| Compound | Space group | Case | expt. | Method | Remark | Result |
|---|---|---|---|---|---|---|
| BaPt5 intermetallic | P6/mmm | +0.5% biaxial strain in the (11-20) plane | - | DFT-PBEsol | - | strain normal to the (11-20) plane -0.515 % |
| scandium indium nitride ScInN2 | R-3m | +2% biaxial strain in the (11-20) plane | - | DFT-PBE | - | theoretical band gap 1.66 eV |
| GeSi4C5 | P3m1 | +1% biaxial strain in the (0001) plane | - | GFN1-xTB (tight binding) | - | mean electron effective mass 0.54 electron masses |
| tin platinum rhenium sulfide SnPt2ReS8 | Cm | - | - | rVV10 | - | density of states within about 0.4 eV of the Fermi level 0.336 states/eV per atom; spin polarisation near the Fermi level 11.34 %; largest spin moment on one atom 0.400 μB |
| NaNbO2S | P4/mmm | - | - | DFT-PBEsol | doubtful | mean electron effective mass 0.24 electron masses |
| AuIn2 intermetallic | Fm-3m | - | Debye temperature = 187 K | DFT-PBEsol | - | elastic constant C44 25.06 GPa; Poisson's ratio (Hill average) 0.357; longitudinal speed of sound in a polycrystal 3.141 km/s; transverse speed of sound in a polycrystal 1.480 km/s; elastic Debye temperature 173.7 K |
| B1 AlN | - | - | bulk modulus = 221 GPa (rock-salt, high-pressure phase, zero-pressure value, energy-dispersive XRD) | PET-OMat-S+D3(BJ) (machine-learned potential) | - | bulk modulus 234 GPa |
| tantalum niobium carbide TaNbC2 | P4/mmm | - | - | DFT (r2SCAN) | - | density of states within about 0.2 eV of the Fermi level 0.316 states/eV per atom; mean Fermi velocity 9.177 10⁵ m/s |
| Sc3InS3Se3 | R3m | - | - | PBE+D3(BJ) | - | density 4.298 g/cm³; mean distance to the nearest neighbour 2.590 Å; lattice constant a 3.795 Å; lattice constant c 54.14 Å; mean distance from the Sc site to its 6 nearest neighbours 2.659 Å |
| zirconium nickel germanide ZrNiGe2 | Immm | - | - | WC | - | density of states within about 0.2 eV of the Fermi level 0.568 states/eV per atom; mean Fermi velocity 4.151 10⁵ m/s |
| Sn3Ge3N8 | R-3m | - | - | PET-OMAD-S (machine-learned potential) | - | shear modulus (Hill average) 132.4 GPa; Young's modulus (Hill average) 324.7 GPa; elastic constant C11 391.4 GPa; elastic constant C12 119.5 GPa; elastic constant C13 81.87 GPa; elastic constant C33 432.5 GPa |
| vanadium manganese boride VMnB | Fmmm | on the lattice of NbMnB | - | DFT-PBEsol | - | mean distance to the nearest neighbour 2.288 Å; mean distance from the V site to its 15 nearest neighbours 2.677 Å |
| Cs3NiFeO4 | Cmcm | - | - | PBE+U | - | net magnetic moment 0.33 μB per atom |
| L12 Fe3Ga | - | spins alternating (111) planes | - | DFT (LDA) | - | net magnetic moment 0.00 μB per atom |
| LiCaF3 | Cmcm | - | - | DFT-PBEsol | doubtful: it includes the strain energy of another functional's geometry | formation energy -3.33 eV per atom |
| HgCd5Se5Te | Cm | - | - | DFT (LDA) | - | theoretical band gap 0.00 eV |
| rubidium lanthanum chromium oxide RbLaCrO4 | Pbcm | - | - | PBE+U | - | volume 14.8 Å³ per atom |
| Be | P63/mmc | at 4 GPa | - | PET-OMAD-S (machine-learned potential) | without LO-TO splitting | highest zone-center phonon frequency 735 cm⁻¹ |
| rubidium selenide Rb2Se | P63/mmc | at 0.5 GPa | - | HSE06@PBE | - | theoretical band gap 2.46 eV |
| Li2IrGa intermetallic | F-43m | - | - | DFT-PBEsol | - | density of states within about 0.2 eV of the Fermi level 0.292 states/eV per atom; mean Fermi velocity 8.236 10⁵ m/s; Drude plasma energy (mean over directions) 6.511 eV; resistivity times mean free path, ρλ (mean over directions) 10.26 10⁻¹⁶ Ω m² |
| Li5AsO | F-43m | - | - | PBE+D3(BJ) | - | mean electron effective mass 0.08 electron masses |
| C15 CaAl2 | Fd-3m | - | - | DFT-PBEsol | - | Poisson's ratio (Hill average) 0.197; longitudinal speed of sound in a polycrystal 6.924 km/s; transverse speed of sound in a polycrystal 4.253 km/s; elastic Debye temperature 507.1 K |
| PdPtSn8 | C222 | +3% uniaxial strain along [100] | - | LAK | - | uniaxial stress, positive in tension 2.652 GPa |
| cadmium sulfide CdS | P63mc | on the lattice of CdSe | unstrained CdS (wurtzite, P63mc): band gap = 2.45 eV | WC | - | theoretical band gap 0.92 eV |